{"formula": "Ge2Ga2Te5", "sg": "Cm", "xc": "optB88-vdW", "DOS near EF (about ±0.2 eV) [states/eV per atom]": 0.364}
{"formula": "PbSi3C3Sn", "sg": "P3m1", "xc": "r²SCAN+rVV10", "DOS near EF (about ±0.2 eV) [states/eV per atom]": 0.182}
{"formula": "MoGeSi", "sg": "I4mm", "xc": "LDA", "DOS near EF (about ±0.2 eV) [states/eV per atom]": 0.153, "avg. Fermi velocity vF [10⁵ m/s]": 4.211}
{"formula": "Cd4AgAuLi2", "sg": "R3m", "xc": "rSCAN", "DOS near EF (about ±0.2 eV) [states/eV per atom]": 0.274}